Calculations on Rb5AmO4 (Pmmn) with r²SCAN+rVV10 yield a ΔEf of -1.7 eV atom⁻¹.
With r²SCAN, we obtain for Cu2PdAlSe4 (I-42m) a ΔEf of -0.4 eV atom⁻¹.
With r²SCAN, we obtain for ScHf3P4 (P2/c) a ΔEf of -1.5 eV atom⁻¹.
Calculations on K4Al2Nb11O20F (I4/mmm) with r²SCAN yield a ΔEf of -2.7 eV atom⁻¹.
With r²SCAN, we obtain for Y2Co2In (C2/c) a ΔEf of -0.2 eV atom⁻¹.
With r²SCAN, we obtain for Na3Mg2US6 (C2/m) a ΔEf of -1.6 eV atom⁻¹.
Calculations on Dy5Mg24 (I-43m) with r²SCAN yield a ΔEf of -0.1 eV atom⁻¹.
With r²SCAN, we obtain for BaNi2Ge2 (Cmcm) a ΔEf of -0.5 eV atom⁻¹.
Calculations on Sr3IrIn3Ge2 (P-62m) with r²SCAN yield a ΔEf of -0.6 eV atom⁻¹.
Calculations on CaCeNb2O8 (I-4) with r²SCAN yield a ΔEf of -3.3 eV atom⁻¹.
With r²SCAN, we obtain for SrNi2Si (R-3m) a ΔEf of -0.5 eV atom⁻¹.
With r²SCAN+rVV10, we obtain for TlInGeSe3 (P2_1/m) a ΔEf of -0.5 eV atom⁻¹.
With r²SCAN, we obtain for Sc6Ga2Al (P-62m) a ΔEf of -0.4 eV atom⁻¹.
With r²SCAN, we obtain for Fr2Al2Sb2O7 (P-3m1) a ΔEf of -2.3 eV atom⁻¹.
With r²SCAN, we obtain for DyMgSn (I4/mmm) a ΔEf of -0.7 eV atom⁻¹.
With r²SCAN, we obtain for Sr3Ag3Au2 (Cmcm) a ΔEf of -0.5 eV atom⁻¹.
Calculations on KSrIrO3 (C2/m) with r²SCAN yield a ΔEf of -1.8 eV atom⁻¹.
Calculations on Mg6Ni7Al16 (Fm-3m) with r²SCAN yield a ΔEf of -0.4 eV atom⁻¹.
Calculations on Ta2Ru5GaB2 (P4/mbm) with r²SCAN yield a ΔEf of -0.6 eV atom⁻¹.
Calculations on Na7Y2(P3O10)(P2O7)2 (P2/c) with r²SCAN yield a ΔEf of -2.7 eV atom⁻¹.
Calculations on Na2HfGeTe4 (P2/m) with r²SCAN+rVV10 yield a ΔEf of -0.8 eV atom⁻¹.
Calculations on big-cube Zr4Cu2O with r²SCAN yield a ΔEf of -1.0 eV atom⁻¹.
Calculations on Sr3Pd2Zn9 (Immm) with r²SCAN yield a ΔEf of -0.3 eV atom⁻¹.
Calculations on Y4IrGe3 (Pmm2) with r²SCAN yield a ΔEf of -0.9 eV atom⁻¹.
Calculations on SrFe2Al3 (Cmcm) with r²SCAN yield a ΔEf of -0.2 eV atom⁻¹.
Calculations on BaSr2Ga2Si2 (Immm) with r²SCAN yield a ΔEf of -0.6 eV atom⁻¹.
With r²SCAN+rVV10, we obtain for C17H13FN2OS (P-1) a ΔEf of -0.1 eV atom⁻¹.
Calculations on Ti6NiPd5 (C2/m) with r²SCAN yield a ΔEf of -0.5 eV atom⁻¹.
Calculations on Sr4PtN (C2/c) with r²SCAN yield a ΔEf of -0.6 eV atom⁻¹.
Calculations on NbMoS4 (P-6m2) with r²SCAN+rVV10 yield a ΔEf of -1.1 eV atom⁻¹.
With r²SCAN, we obtain for Sc2GeSe (Pmmn) a ΔEf of -1.4 eV atom⁻¹.
With r²SCAN+rVV10, we obtain for Tl3PrNd2Se6 (C2/m) a ΔEf of -1.6 eV atom⁻¹.